First-principles data

Task: estimate the DFT-r2SCAN result for Cd2Ge3O8 in #12.
Answer: calculated electronic band gap 2.47 eV

Task: estimate the an optimally tuned hybrid with spin-orbit coupling result for InGeS in #166.
Answer: calculated electronic band gap 1.18 eV